Crystal, Space group, System, Method, Remark, Result
Al4CuAg3La2, C222, "La-site Ba (Ba_La), 1 in 6", hybrid DFT (HSE06), -, substitution energy 1.22 eV
D022 Ni3Mo, I4/mmm, "neutral missing Mo atom (v_Mo), 36-atom cell, Mo-rich", MS1, doubtful: it includes the strain energy of another functional's geometry, E_f 1.77 eV
InAl3N2As2, P3m1, "(11-20) surface, 3.6 Å film", hybrid DFT (HSE06), -, computed minimum vertical band gap 2.838 eV
Mg3HfNi4, P4/mmm, "(110) surface, 10.9 Å film", DFT (r2SCAN), -, average nearest-neighbor distance ⟨dNN⟩ 2.575 Å; slab thickness d between the centres of the outermost atoms 9.042 Å; shortest interatomic contact 2.485 Å